{"formula": "β-MoB(100)", "case": "7.8 Å thick layer", "xc": "DFT-PBEsol", "average DOS within approximately ±0.2 eV of the Fermi level [states/eV per atom]": 0.633}
{"formula": "Hf2Ta2C3", "sg": "C2/m", "case": "(001) surface, 5.3 Å film", "xc": "r2SCAN+SOC", "average DOS within approximately ±0.2 eV of the Fermi level [states/eV per atom]": 0.491}
{"formula": "ordered Zn₀.₅Hg₀.₅S₀.₇₅Se₀.₂₅", "sg": "Pm", "xc": "DFT-r2SCAN", "electron band mass [m0]": 0.09}
{"formula": "Ca₃PdNi(010)", "sg": "P2₁/m", "case": "4.2 Å thick layer", "xc": "DFT-r2SCAN", "average DOS within approximately ±0.2 eV of the Fermi level [states/eV per atom]": 0.598}
{"formula": "Ta5Se2", "case": "neutral Se vacancy in a sheet, 28-atom cell", "xc": "DFT-PBEsol", "average DOS within approximately ±0.4 eV of the Fermi level [states/eV per atom]": 0.653}
{"formula": "Ca₃Mg₂Zn₂", "case": "(100) slab, ca. 11 Å thick, in the ordered crystal's own setting, outermost Mg sites occupied by In", "xc": "DFT-HSE06", "calculated bandgap [eV]": 0.00}
{"formula": "Zr2BiAs", "sg": "P63/mmc", "xc": "HISS", "average DOS within approximately ±0.4 eV of the Fermi level [states/eV per atom]": 0.234}
{"formula": "Mn₂FeB₂", "sg": "P4/mbm", "xc": "MACE-MPA-0 (machine-learned potential)", "C44 [GPa]": 241.2, "Poisson's ratio (Voigt–Reuss–Hill average)": 0.185, "longitudinal sound speed in the polycrystalline material [km s⁻¹]": 7.758, "transverse acoustic velocity vT in polycrystalline form [km s⁻¹]": 4.822, "ΘD (elastic) [K]": 782.0}
{"formula": "Cd5S3Te2", "sg": "R3m", "case": "(11-20) surface, 6.4 Å film", "xc": "DFT-PBEsol", "surface formation energy [J/m2]": 0.32}
{"formula": "YbNi₂AsP", "sg": "Fmm2", "xc": "MS2", "remark": "doubtful: it includes the strain energy of another functional's geometry", "mixing energy relative to YbNi₂P₂ and YbNi₂As₂ in the I4/mmm structure [meV per atom]": 13.72}
{"formula": "TlCl2Br", "sg": "Cm", "xc": "rVV10", "mean atomic volume [Å^3/atom]": 30.1}
{"formula": "MnHgC₄N₄Se₄", "sg": "I4̄", "case": "Si incorporated on the C sublattice, substituted fraction x = 1/8", "xc": "DFT-r2SCAN", "total spin magnetic moment of the cell [Bohr magnetons]": 10, "max. atomic spin moment ms [Bohr magnetons]": 4.157}
{"formula": "Y₂AgCu₄Ga₃", "sg": "P4̄m2", "case": "neutral Ga vacancy (5-fold site), vs. pure elements, 30 atoms/cell", "xc": "DFT-r2SCAN", "formation enthalpy [eV]": 1.40}
{"formula": "La₂Zn₄Ga₃Sn", "sg": "P4̄m2", "xc": "vdW-DF2", "average DOS within approximately ±0.4 eV of the Fermi level [states/eV per atom]": 0.309}
{"formula": "Y₂Sc₅N₇(001)", "sg": "C2/m", "case": "14.3 Å thick layer", "xc": "DFT (LDA)", "electron affinity [eV]": 4.02}
{"formula": "ordered MoS₀.₅SeTe₀.₅", "sg": "Pmn2₁", "xc": "r2SCAN+rVV10", "calculated largest gap near EF [eV]": 0.617, "calculated energy of the lowest unoccupied state relative to the highest occupied state [eV]": 0.617}